HSE06 on r2SCAN geometries gives an In atom (neighbours O at 2.14, 2.16, 2.18, 2.18, 2.21 and 2.37 Å; nearest metal Ga at 2.97 Å; 3.99 Å from the defect) at an O vacancy (charge +2; the missing O was bonded to 3 Ga; nearest metals Ga at 1.4 Å, Ga at 2.2 Å, Ga at 2.4 Å, Ga at 3.4 Å and Ga at 3.5 Å) in amorphous ternary oxide containing indium and gallium in a mole ratio of 1 to 5 (remark: such values missed their lab check, which had only other elements; a learned potential made the glass; the structure isn't a minimum in HSE06; includes a lasting rearrangement of the glass) a quadrupole coupling C_Q of ¹¹⁵In of -174 MHz and a field-gradient asymmetry η of 0.84.
r2SCAN with semicore states gives an In atom (bonded to 5 O at 2.07 to 2.23 Å) in amorphous ternary oxide containing indium and gallium in a mole ratio of 2 to 1 (defect-free, melt-quenched sample 5) (remark: such values missed their lab check, which had only other elements; a learned potential made the glass; the sign means little, as η is near 1) a quadrupole coupling C_Q of ¹¹⁵In of 214 MHz.
r2SCAN predicts that an In atom (bonded to 7 O; to 6 O without the defect; 3.57 Å from the defect) at an O vacancy with one H 2.3 Å away (charge -1; as H on metal; the missing O was bonded to 3 In; the metals nearest to the vacant site are In at 1.3 Å, In at 2.0 Å, In at 2.5 Å, In at 3.7 Å and In at 3.8 Å) in amorphous ternary oxide containing indium and gallium in a mole ratio of 3 to 1 (remark: such values missed their lab check, which had only other elements; a learned potential made the glass; the structure isn't a minimum in HSE06; it may ionize in a larger cell; metals trap two of the electrons, and in HSE06 such forms are almost never as stable as charge +1) has a quadrupole coupling C_Q of ¹¹⁵In of 134 MHz and a field-gradient asymmetry η of 0.38.
r2SCAN gives an In atom (bonded to 6 O; 2.90 Å from the defect) at interstitial H (charge +1; as a hydroxyl; nearest metals In at 2.6 Å, In at 2.7 Å, In at 2.7 Å, Zn at 2.8 Å and In at 2.9 Å) in amorphous In-Zn oxide (In:Zn = 2:1) (remark: such values missed their lab check, which had only other elements; a learned potential made the glass; includes a lasting rearrangement of the glass) a quadrupole coupling C_Q of ¹¹⁵In of -84 MHz and a field-gradient asymmetry η of 0.49.
LAK on r2SCAN geometries predicts that an In atom (bonded to 6 O at 2.05 to 2.59 Å) in amorphous ternary oxide containing indium and gallium in a mole ratio of 1 to 1 (defect-free, melt-quenched sample 5) (remark: such values missed their lab check, which had only other elements; a learned potential made the glass; the sign means little, as η is near 1) has a quadrupole coupling C_Q of ¹¹⁵In of 67 MHz.
LAK on r2SCAN geometries predicts that an In atom (bonded to 5 O and 1 H; to 6 O without the defect; 2.35 Å from the defect) at an O vacancy with one H 3.4 Å away (charge -1; as H on metal; the missing O was bonded to 3 In and 1 Ga; the metals nearest to the vacant site are Ga at 1.5 Å, Zn at 1.9 Å, Ga at 2.2 Å, Zn at 3.2 Å and Ga at 3.3 Å) in InGaZnO4 in the amorphous state (remark: such values missed their lab check, which had only other elements; a learned potential made the glass; metals trap two of the electrons, and in HSE06 such forms are almost never as stable as charge +1) has a quadrupole coupling C_Q of ¹¹⁵In of -183 MHz.
r2SCAN predicts that an In atom (bonded to 6 O; 3.68 Å from the defect) at interstitial H (charge -1; as H on metal; nearest metals Ga at 1.9 Å, Ga at 2.0 Å, In at 2.0 Å, Zn at 2.6 Å and In at 3.3 Å) in amorphous In-Ga-Zn oxide (In:Ga:Zn = 2:3:1) (remark: such values missed their lab check, which had only other elements; a learned potential made the glass; usually not the lowest form at this charge) has a quadrupole coupling C_Q of ¹¹⁵In of 103 MHz and a field-gradient asymmetry η of 0.50.
r2SCAN predicts that an In atom (bonded to 6 O; 3.64 Å from the defect) at an O vacancy holding two H (charge +2; as one H on metal and a hydroxyl; the missing O was bonded to 2 In and 1 Zn; nearest metals Zn at 1.9 Å, In at 2.3 Å, In at 2.5 Å, Zn at 2.7 Å and In at 3.4 Å) in amorphous ternary oxide containing indium and zinc in a mole ratio of 5 to 1 (remark: such values missed their lab check, which had only other elements; a learned potential made the glass) has a quadrupole coupling C_Q of ¹¹⁵In of 167 MHz and a field-gradient asymmetry η of 0.37.